{"compound": "SnMoS3Se", "space_group": "P3m1", "system": "at 3 gigapascals", "method": "B3LYP", "computed bandgap [eV]": 0.00}
{"compound": "Fe9Ga2Si", "space_group": "I4/mmm", "method": "PET-OMat-S (machine-learned potential)", "elastic constant C44 [GPa]": 130.4}
{"compound": "PbBi2SnO6", "space_group": "R3", "system": "+2% biaxial strain in the (10-10) plane, other dimensions held", "method": "LDA", "remark": "doubtful", "elastic strain energy [meV per atom]": 5.558}
{"compound": "Sr2BN2Cl", "space_group": "R-3m", "method": "PBEsol", "remark": "doubtful", "directional harmonic mean hole mass ⟨1/m_h*⟩⁻¹ [m0]": 3.314}